Simulation summary

We ran hybrid DFT (HSE06) on Hf-site W next to O-site C in monoclinic HfO₂ [P2₁/c] (charge +1, spin 1/2, on the O site with 4 Hf at a mean 2.20 Å, about C1 symmetry, nucleus: O with 3 Hf at 2.15 to 2.27 Å, 1 W at 2.20 Å, 1 C at 2.44 Å and 1 O at 2.44 Å, 2.44 Å from the atom with the most spin) (remark: this charge is never the stable one) and found that its p-orbital spin population in the atom's PAW sphere is 0.076 electrons.